DFT results

CHF2CHF → C2HF3 + H (gas phase), parent molecule: 1,2,2-trifluoroethyl radical by CCSD(T)//ωB97X-D3(BJ) (remark: not checked against measurements) → bond dissociation energy at 0 K 1.82 eV
AsHCl2 → AsCl2 + H (gas phase) by PBE0-D3(BJ)//ωB97X-D3(BJ) (remark: not checked against measurements) → bond dissociation energy at 0 K 2.65 eV